First-principles data

According to HSE06 hybrid DFT, rhombohedral GaGe2P (#160) has a net magnetization of 0.0 μB/atom. According to r²SCAN+rVV10, trigonal ScGaN2 (#156) has a net magnetization of 0.0 μB/atom. According to r²SCAN+rVV10, hexagonal ZrCoSn (#189) has an ω_p (maximum over directions) of 2.85 eV and a range of the plasma energy ħω_p over all directions (highest minus lowest) of 1.98 eV. At the r2SCAN meta-GGA level, Li5NiCuSi2 (P3m1) shows a mean atomic volume of 13 Å³/atom.